DFT results

1. GaPd₂Mg₂Sc (Pmc2₁, No. 26): DFT (r2SCAN) mean atoms-in-molecules (AIM) charge on Sc 1.61 e, mean atoms-in-molecules (AIM) charge on Mg 1.50 e, mean atoms-in-molecules (AIM) charge on Pd -2.23 e, mean atoms-in-molecules (AIM) charge on Ga -0.15 e